DFT results

N in-diffusion at Si-terminated NiSi2(111), 3 N adatoms per cell (5.9 per nm²), the least tightly bound one going from its lowest-energy adsorbed state to its lowest-energy absorbed state up to 2.58 Å deep, the rest staying on the surface
functional: RPBE + harmonic transition-state theory on rescaled rev-vdW-DF2 geometries and vibrations
remark: not checked against measurements; the layer reconstructs the surface, and other reconstructions may be lower; a whole plane shifted sideways, so it may depend on the slab's size; the saddle leads to a state with a displaced host atom
log₁₀(k/s⁻¹) at 200 °C: -1.9
log₁₀(k/s⁻¹) at 300 °C: 0.7
log₁₀(k/s⁻¹) at 400 °C: 2.6

NH2/NH-terminated β-Si3N4(0001) with 6.0 NH2 nm⁻² and 6.0 NH nm⁻², C atom (in a molecule with no bond to the surface; bonded to 2 H, N and C; C-N 1.46 Å, C-C 1.52 Å) of intact adsorbed Ta(NtBu)(NEt2)3, surface concentration Γ = 0.67 nm⁻²
functional: HSE06 ΔSCF on r2SCAN+rVV10 geometries
remark: not checked against measurements
core-level C 1s binding-energy shift (relative to C bonded to 2 H, N and C in gaseous Ta(NtBu)(NEt2)3, a mean over 6 such atoms): -1.40 eV